Formula, Method, Remark, Thermochemical onset at 0 K [eV]
dipolar dissociation (DD) channel e⁻ + RhF4 → F⁻ + [RhF3]⁺ + e⁻ (gas phase), ωB97M-V//ωB97X-D3(BJ), not checked against measurements; a ground state's spin is unsure, 10.84
dissociative ionization of gaseous MgF by electron impact to give Mg + F⁺ + 2 e⁻, PBE0-D3(BJ)//ωB97X-D3(BJ), not checked against measurements, 21.85
gas-phase dissociative electron attachment e⁻ + CrMe → Cr + CH3⁻, B2GP-PLYP-D3(BJ)//ωB97X-D3(BJ), not checked against measurements, 1.93
gas-phase dissociative ionization e⁻ + SnMe2(CF3) → SnMe2 + CF3⁺ + 2 e⁻, B2GP-PLYP-D3(BJ)//ωB97X-D3(BJ), not checked against measurements, 10.70
the gas-phase dissociative ionization e⁻ + GaHBr2 → GaBr2⁺ + H + 2 e⁻, B2GP-PLYP-D3(BJ)//ωB97X-D3(BJ), not checked against measurements, 10.87
the gas-phase ion-pair formation e⁻ + HfClBr3 → HfBr3⁺ + Cl⁻ + e⁻, PBE0-D3(BJ)//ωB97X-D3(BJ), not checked against measurements, 9.20
gas-phase dissociative electron attachment e⁻ + GaH(NEtMe) → GaH⁻ + NEtMe, ωB97M-V//ωB97X-D3(BJ), not checked against measurements, 1.46
electron-attachment-induced CF3 loss from gas-phase SnH3(CF3) giving SnH3⁻, CCSD(T)//ωB97X-D3(BJ), not checked against measurements, 0.99
gas-phase dissociative electron attachment e⁻ + YH(NHMe)2 → YH(NHMe)⁻ + NHMe, CCSD(T)//ωB97X-D3(BJ), not checked against measurements, 3.00
the gas-phase dissociative electron attachment e⁻ + SeMe(iPr) → SeMe + iPr⁻, r²SCAN-D4//ωB97X-D3(BJ), not checked against measurements, 2.71
gas-phase dissociative ionization e⁻ + InMe3(NHMe2) → InMe3⁺ + HNMe2 + 2 e⁻, r²SCAN-D4//ωB97X-D3(BJ), not checked against measurements, 8.58
the gas-phase ion-pair formation e⁻ + BH2(OH) → BH(OH)⁺ + H⁻ + e⁻, r²SCAN-D4//ωB97X-D3(BJ), not checked against measurements, 10.68